DFT results

V₃WC₄ in Fmm2 | DFT-r2SCAN (remark: doubtful: the cells may be in different spin or electronic states, so their differences needn't come from the stated change) | energy of mixing ΔE_mix (reference states: VC and WC, both in space group P6̄m2) 39.97 meV per atom